Calculated properties

Calculations on AgCrF7 (Pnma) with r²SCAN yield a distance to the next valence band of its spin of 0.00 eV.
With r2SCAN+U, we obtain for NaIn2UCl6 (R3) a distance to the next valence band of its spin of 0.01 eV and a distance to the valence top of the other spin of 1.99 eV.
With r2SCAN+U, we obtain for Cs2ZnCoO4 (Fddd) a distance to the next valence band of its spin of 0.01 eV.
Calculations on monoclinic KBaPdF<sub>6</sub> (Cm) with r²SCAN yield a distance to the next valence band of its spin of 1.01 eV.
With r²SCAN, we obtain for monoclinic CaIrF<sub>6</sub> (C2/m) a distance to the next valence band of its spin of 0.00 eV.
Calculations on triclinic Na<sub>4</sub>CoO<sub>4</sub> (P-1) with r2SCAN+U yield a distance to the next valence band of its spin of 0.02 eV.
With r2SCAN+U, we obtain for CaV2(HPO4)(PO4)2 (P21/c) a distance to the next valence band of its spin of 0.00 eV.
With r²SCAN, we obtain for SrLaCuOsO6 (P1) a distance to the next valence band of its spin of 0.08 eV.